Calculated properties

[HSE06-D3(BJ)//r²SCAN+rVV10] α-cristobalite SiO2(101) at a single-silanol coverage of 4.9 groups/nm², etch step (*CH2)Si(CH3)3 + HF(g) + NH3(g) → *CH3 + NH3(g) + SiF(CH3)3(g) (HF breaking the last Si-C back bond, with NH3 as the proton's relay), computational cell spanning 1.63 nm² in the surface plane: calculated E_gap (thin slab, incl. surface states, before reaction) = 6.50 eV, slab HOMO energy vs. vacuum before the reaction step = -7.78 eV, vacuum-referenced lowest unoccupied eigenvalue of the slab prior to the step = -1.28 eV, calculated band gap E_g of the thin slab after reaction (surface states included, any gas-phase product removed) = 7.49 eV, top of the slab's occupied states relative to vacuum at the end of the step, with any evolved gas removed = -8.82 eV, E_LUMO of the reacted slab (E_vac = 0, any gas product removed) = -1.33 eV